Calculated properties

At the DFT (r2SCAN) level, Ba3Nb2O8 (R-3, #148) shows a density of 5.31 g/cm³ and a cohesive energy of 6.37 eV/atom.
According to DFT (PBEsol), Ba3Lu2O6 (I4/mmm, #139) has an energy of formation of -3.07 eV per atom.
According to DFT (r2SCAN), Ti4ZnGa5 (P4/m) has a shear modulus of 79 GPa and a Young's modulus of 194 GPa.
According to G₀W₀@PBEsol, half-Heusler MnCoSb (F-43m, #216) has a lifetime of electrons at 2 eV by G0W0 from PBEsol of 4.2 fs, an inelastic mean free path of electrons at 2 eV by G0W0 from PBEsol of 1.7 nm, an inelastic mean free path of electrons at 5 eV by G0W0 from PBEsol of 1.3 nm, a lifetime of holes at 2 eV by G0W0 from PBEsol of 2.5 fs, an inelastic mean free path of holes at 2 eV by G0W0 from PBEsol of 0.4 nm and a ratio of majority to minority electrons' paths at 2 eV by G0W0 from PBEsol of 2.8.